PbSn4Se5 [I4/mmm, tetragonal] / DFT-PBEsol / calculated band gap: 0.00 eV
CsCl-type MgDy / DFT-PBEsol / calculated band gap: 0.00 eV
tausonite (SrTiO3) / PBE+U / calculated band gap: 2.02 eV [experiment: band gap = 3.2 eV (298 K)]
Ga3AlP3Sb [P3m1, trigonal], on the lattice of Ga3AlAs3Sb / DFT-PBEsol / calculated band gap: 0.00 eV